{"formula": "monoclinic InGa₂N₂As", "sg": "Cm", "xc": "vdW-DF2", "remark": "doubtful: it includes the strain energy of another functional's geometry", "ΔH_mix relative to In₃N₂As (Imm2) and Ga₃N₂As (Imm2) [meV atom⁻¹]": -1.416}